DFT results

We ran r2SCAN+rVV10 on the etch step (*Si)Si(OH)3 + H(g) → *Si• + SiH(OH)3(g) (H• breaking the last Si-Si back bond) on H-terminated Si(111) (one H per surface Si atom) (1.15 nm² cell) (remark: a state is metallic, and so sensitive to the k-mesh) and found that its transition-state shift in the cell's outward dipole moment, referenced to the surface before the step is 0.06 e Å and its Hirshfeld charge of the reacting H in the TS is -0.06 e.

We ran r2SCAN+rVV10 on the etch step (*N)Si(OH)3 + H2O(g) → *NH + Si(OH)4(g) (H2O breaking the last Si-N back bond, with a neighbouring group of the surface as the proton's relay; once the site has reacted with 2 H2O) on β-phase Si3N4 (0001) surface functionalized with NH2 at 6.0 groups/nm² and NH at 6.0 groups/nm² (1.50 nm² cell) and found that its change in perpendicular dipole moment per cell from the starting surface to the end of the step (positive towards the vacuum, any evolved gas removed) is 0.29 e Å.